First-principles data

PBEsol run on Mn-Co-Al compound Mn4CoAl5 (space group P4/mmm) finished: near-Fermi-level density of states (DOS, window half-width ≈ 0.2 eV) = 0.470 states/eV per atom, spin polarization around the Fermi energy = -27.80 %, maximum atom-resolved spin moment = 2.231 μB, MAE per atom (> 0 for easy axis) = 0.122 meV atom⁻¹, K_MCA (> 0 for an easy axis) = 1.567 MJ/m³, orbital magnetic moment of the most magnetic element = 0.030 μB
LDA run on VTa8 (space group I4/mmm), on the lattice of VMo8 finished: near-Fermi-level density of states (DOS, window half-width ≈ 0.2 eV) = 1.147 states/eV per atom
HSE12s run on manganese iridium phosphide (MnIrP) (space group P-62m) finished: near-Fermi-level density of states (DOS, window half-width ≈ 0.2 eV) = 0.239 states/eV per atom, spin polarization around the Fermi energy = 7.49 %, maximum atom-resolved spin moment = 4.424 μB
r²SCAN run on Rb-Tl-Zn-Bi compound RbTlZn2Bi2 (space group P-3m1) finished: near-Fermi-level density of states (DOS, window half-width ≈ 0.2 eV) = 0.074 states/eV per atom, Hill-averaged shear modulus GH = 14.71 GPa, polycrystalline Young's modulus (Hill) = 36.97 GPa, C11 = 64.65 GPa, C12 = 27.21 GPa, C13 = 12.76 GPa
MS2 run on HfZr2NiSi4 (space group Pm), -2.25% biaxial strain in the (010) plane, other dimensions held finished: near-Fermi-level density of states (DOS, window half-width ≈ 0.2 eV) = 0.477 states/eV per atom
HSE06 run on Na4Si3Ge (space group Pmm2) finished: near-Fermi-level density of states (DOS, window half-width ≈ 0.2 eV) = 0.190 states/eV per atom
MVS run on Ag-Pd compound Ag9Pd (space group P4/m) finished: near-Fermi-level density of states (DOS, window half-width ≈ 0.2 eV) = 0.243 states/eV per atom
r²SCAN run on Ag-Li compound Ag8Li (space group P-3m1), uniaxially strained by -2.25% along [0001] finished: near-Fermi-level density of states (DOS, window half-width ≈ 0.2 eV) = 0.263 states/eV per atom, uniaxial stress (tension positive) = -2.792 GPa
PBEsol run on Sc-Ta-Sn compound ScTa2Sn4 (space group I4/mmm) finished: near-Fermi-level density of states (DOS, window half-width ≈ 0.2 eV) = 0.713 states/eV per atom
HSE06 run on Au-Pb compound Au2Pb (space group Fm-3m) finished: near-Fermi-level density of states (DOS, window half-width ≈ 0.2 eV) = 0.339 states/eV per atom, Fermi velocity averaged over the Fermi surface = 11.90 10⁵ m/s
r²SCAN run on Mn2Co3NiAu2N (space group Fmm2), (001) biaxial strain, ε∥ = -2.25%, ε⊥ = 0 finished: near-Fermi-level density of states (DOS, window half-width ≈ 0.2 eV) = 0.523 states/eV per atom, spin polarization around the Fermi energy = -29.39 %, maximum atom-resolved spin moment = 3.260 μB, E_strain = 14.71 meV atom⁻¹, direction-averaged in-plane stress σip (positive for tension) = -9.375 GPa
HSE06 run on hexagonal Ni3Sn, uniaxially strained by +2% along [0001] finished: near-Fermi-level density of states (DOS, window half-width ≈ 0.2 eV) = 0.313 states/eV per atom
AM05 run on Y-Cu-Zn compound Y4CuZn (space group P4/mmm) finished: near-Fermi-level density of states (DOS, window half-width ≈ 0.2 eV) = 1.286 states/eV per atom
WC run on AuPTe (space group Cm), uniaxially strained by -1.2% along [010] (remark: doubtful: the k-mesh, or the interpolation on it, may be too coarse) finished: near-Fermi-level density of states (DOS, window half-width ≈ 0.2 eV) = 0.314 states/eV per atom
AM05 run on Hf3NbC2N2 (space group R3m), lattice fixed to that of Ti3NbC2N2 finished: near-Fermi-level density of states (DOS, window half-width ≈ 0.2 eV) = 0.242 states/eV per atom
r²SCAN run on yttrium lutetium antimonide (YLuSb) (space group P4/nmm) finished: near-Fermi-level density of states (DOS, window half-width ≈ 0.2 eV) = 0.705 states/eV per atom
LDA run on B1 ScN, -0.75% (110) biaxial strain finished: near-Fermi-level density of states (DOS, window half-width ≈ 0.2 eV) = 0.035 states/eV per atom, E_strain = 2.053 meV atom⁻¹, direction-averaged in-plane stress σip (positive for tension) = -3.989 GPa
r²SCAN run on Ag-Cu-Al compound AgCu2Al4 (space group R-3m), under 6 GPa finished: near-Fermi-level density of states (DOS, window half-width ≈ 0.2 eV) = 0.257 states/eV per atom
HSE06 run on Au4GeSb3 (space group Pm-3m) finished: near-Fermi-level density of states (DOS, window half-width ≈ 0.2 eV) = 0.358 states/eV per atom
r²SCAN run on MnCoSn (space group I4mm) finished: near-Fermi-level density of states (DOS, window half-width ≈ 0.2 eV) = 0.690 states/eV per atom, Fermi velocity averaged over the Fermi surface = 3.167 10⁵ m/s, spin polarization around the Fermi energy = -60.64 %, maximum atom-resolved spin moment = 3.743 μB
N12 run on Sc-Zr-Fe compound Sc4ZrFe5 (space group P4/mmm), under 6 GPa finished: near-Fermi-level density of states (DOS, window half-width ≈ 0.2 eV) = 1.137 states/eV per atom, maximum atom-resolved spin moment = 1.113 μB
PBEsol run on vanadium tungsten ruthenium silicide (V2WRu3Si3) (space group Amm2) (remark: doubtful: the average over energy may be far from the value at the Fermi level itself, and can even change the other way) finished: near-Fermi-level density of states (DOS, window half-width ≈ 0.2 eV) = 0.950 states/eV per atom
optB88-vdW+SOC run on Sc-Pt-Cu compound Sc3PtCu2 (space group P4/mmm) finished: near-Fermi-level density of states (DOS, window half-width ≈ 0.2 eV) = 0.763 states/eV per atom
PBEsol run on Fe-Co-Ni compound Fe3Co3Ni (space group I4mm) finished: near-Fermi-level density of states (DOS, window half-width ≈ 0.2 eV) = 0.971 states/eV per atom, spin polarization around the Fermi energy = -44.45 %, Hill-averaged shear modulus GH = 78.84 GPa, polycrystalline Young's modulus (Hill) = 210.9 GPa, C11 = 393.5 GPa, C12 = 88.63 GPa
v2-sregTM run on LaNi (space group Cmcm), +2% biaxial strain in the (001) plane finished: near-Fermi-level density of states (DOS, window half-width ≈ 0.2 eV) = 0.911 states/eV per atom, Fermi velocity averaged over the Fermi surface = 3.650 10⁵ m/s
r²SCAN run on strontium gold titanium selenide (Sr2Au2TiSe5) (space group C2/m) finished: near-Fermi-level density of states (DOS, window half-width ≈ 0.2 eV) = 0.174 states/eV per atom
PBEsol run on La2Pt2CuAuZn4 (space group P-4m2), +2.25% uniaxial strain along [110] finished: near-Fermi-level density of states (DOS, window half-width ≈ 0.2 eV) = 0.551 states/eV per atom, E_strain = 0.827 meV atom⁻¹, uniaxial stress (tension positive) = 0.477 GPa
SCAN run on gallium antimonide (GaSb) (space group Fm-3m) finished: near-Fermi-level density of states (DOS, window half-width ≈ 0.2 eV) = 0.528 states/eV per atom, Fermi velocity averaged over the Fermi surface = 12.15 10⁵ m/s
r2SCAN-L run on D022 VPt3 (space group I4/mmm) finished: near-Fermi-level density of states (DOS, window half-width ≈ 0.2 eV) = 0.836 states/eV per atom, Fermi velocity averaged over the Fermi surface = 3.460 10⁵ m/s, spin polarization around the Fermi energy = 37.67 %, maximum atom-resolved spin moment = 0.945 μB [experiment: VPt3 (phase not stated): ordered moment = 1 μB (for V, 1.7 K, atomically ordered)]
r²SCAN run on copper beryllium selenide (CuBeSe2) (space group I-42d), uniaxially strained by +1% along [110] finished: near-Fermi-level density of states (DOS, window half-width ≈ 0.2 eV) = 0.679 states/eV per atom, E_strain = 0.347 meV atom⁻¹, uniaxial stress (tension positive) = 0.773 GPa
revTPSS run on Al5N2P2As (space group I-4m2) finished: near-Fermi-level density of states (DOS, window half-width ≈ 0.2 eV) = 0.065 states/eV per atom
LDA run on Cr3Si-type V3Pt finished: near-Fermi-level density of states (DOS, window half-width ≈ 0.2 eV) = 1.474 states/eV per atom